Simulation summary

formula  system  method  remark  C_Q (e²qQ/h) of ¹⁷O [MHz]  quadrupolar asymmetry
non-crystalline InGaZnO$_{4}$  O atom (bonded to 1 Ga and 2 Zn; 3.05 Å from the defect) at interstitial H (charge +1; as a hydroxyl; nearest metals Zn at 2.3 Å, Zn at 2.6 Å, Zn at 2.6 Å, Zn at 2.7 Å and Ga at 2.8 Å)  r2SCAN  such values missed their lab check; a learned potential made the glass  4.89  0.32